Simulation summary

tetragonal Mg$_5$Zr$_4$ (I4/mmm) by PBEsol → incompressibility 59 GPa
Al2AsSb (I-42d) by optB86b-vdW → incompressibility 60 GPa
monoclinic Ag$_2$InGaGeO$_6$ (C2) by PBEsol → incompressibility 107 GPa
trigonal AuCu$_5$Sn$_6$ (P$\bar{3}$m1) by SevenNet-0 (machine-learned potential) → incompressibility 77 GPa
ordered Cs0.75Rb0.25GdSe2 (R-3m) by PET-OMat-S (machine-learned potential) → incompressibility 33 GPa
tetragonal TaNi$_7$As$_2$ (I4/mmm) by PBEsol → incompressibility 192 GPa
tetragonal Hf$_3$Mn$_2$Fe (P4/mmm) by PBEsol → incompressibility 174 GPa
Co5Pd (P4/mmm) by PBEsol → incompressibility 229 GPa
orthorhombic InGa$_2$Sb$_3$ (C222$_1$) by MACE-MPA-0 (machine-learned potential) → incompressibility 46 GPa
tetragonal Li$_4$Sr$_4$BiSb$_3$ (I4mm) by PET-MAD-S 1.6 (machine-learned potential) → incompressibility 33 GPa
tetragonal Zr$_2$WSi$_2$ (P4/mbm) by HSE06 → incompressibility 187 GPa
monoclinic ordered Zn$_{0.5}$Cd$_{0.5}$GePAs (C2) by PBEsol → incompressibility 72 GPa